Simulation summary

We ran HSE06 on a nearest-neighbor Fe(Ga)–Mg(Ga) pair in wurtzite gallium nitride (charge 0, spin 2, about Cs symmetry, nucleus: Ga with 4 N at 1.94 to 1.97 Å, 3.2 Å from the atom with the most spin, mean of 2 alike) (remark: the isotropic part lacks core polarization) and found that its ⁶⁹Ga principal hyperfine coupling constant (smallest in magnitude) is 9.44 MHz, its ⁶⁹Ga principal hyperfine coupling constant (second largest in magnitude) is 10.3 MHz and its principal value of A(⁶⁹Ga) with the greatest magnitude is 13.5 MHz.